PBE0-D3(BJ) predicts that the gas-phase reaction RuCp(dmpd) → Ru(dmpd) + Cp (dmpd: 2,4-dimethylpentadienyl) has a shortest Ru-C bond length to the leaving ligand in the reactant of 2.167 angstrom, a longest Ru–C distance to the leaving group in the reactant of 2.238 angstrom, an overall Wiberg-Mayer bond order between the leaving ligand and the rest of the complex of 1.51, a Bader charge of the leaving ligand in the reactant of -0.29 e and an electronic dissociation energy with fragments kept at their geometries in the reactant of 572 kJ/mol.